{"formula": "ordered Hf0.5Zr0.5O2", "sg": "No. 7", "case": "S atom occupying an O lattice site, O site, 2 Hf + 1 Zr neighbours at a mean 2.11 Å, net moment 1 μB at charge +3 and 0 μB at charge +2, metastable form at charge +3", "xc": "HISS", "remark": "one charge is never the lowest (negative U); such values missed their lab check", "spectral width of the emission at T = 0 K (e⁻ capture, initial q = +3) [eV]": 0.61}
{"formula": "monoclinic hafnium oxide", "sg": "No. 14", "case": "W–vacancy defect pair (W_Hf–Va_Hf), spin-polarized, total moment 2 μB at charge state +2 and 1 μB at charge state +1", "xc": "HISS", "remark": "the same atoms are lower as another defect; the pair isn't bound at some charges; such values missed their lab check", "spectral width of the emission at T = 0 K (e⁻ capture, initial q = +2) [eV]": 0.60}
{"formula": "alpha-alumina", "sg": "No. 167", "case": "native Al interstitial, spin-polarized, total moment 1 μB at charge state +2 and 0 μB at charge state +1", "xc": "r2SCAN", "remark": "one charge is never the lowest (negative U); such values missed their lab check", "FWHM at 0 K of the luminescence from hole capture by a centre of charge +1 [eV]": 0.84}
{"formula": "β-silicon nitride", "sg": "No. 176", "case": "C–C defect pair (C_Si–C_Si), μ_tot(q = 0) = 0 μB, μ_tot(q = -1) = 1 μB, q = 0 in a metastable atomic configuration", "xc": "DD-r2SCAN", "remark": "one charge is never the lowest (negative U); the pair isn't bound at some charges; such values missed their lab check", "spectral width of the emission at T = 0 K (e⁻ capture, initial q = 0) [eV]": 0.66, "FWHM at 0 K of the luminescence from hole capture by a centre of charge -1 [eV]": 0.74}